DFT results

According to r²SCAN, monoclinic Mo4 S4 Se1 Te3 (Pm, monoclinic) (remark: doubtful: it includes the strain energy of another functional's geometry) has a ΔH_f of -0.68 eV atom⁻¹.

According to r²SCAN, TiWN2 (Pmm2) has a ΔH_f of -1.20 eV atom⁻¹.